Calculated properties

amorphous HfO₂ with 6.7×10¹⁴ OH/cm², reaction O-H* + InMe3 → O-InMe2* + CH4 (InMe3 = trimethylindium) at a full inhibitor layer of (dimethylamino)trimethylsilane (bound by SiMe3(NMe2) + H* → SiC3H9* + C2H7N; 2.5 per nm²), in-plane cell area 1.19 nm², pressure of the gas 10 Pa / transition-state theory on HSE06-D3(BJ)//r2SCAN+rVV10 (remark: not checked against measurements; one patch of a glass that a learned potential made; with estimated vibrations) / log10 of the net rate per site in s⁻¹ at 150 °C, ignoring competing reactions -1.1 / log10 of the net rate per site in s⁻¹ at 250 °C, ignoring competing reactions -1.6 / log10 of the net rate per site in s⁻¹ at 350 °C, ignoring competing reactions -2.0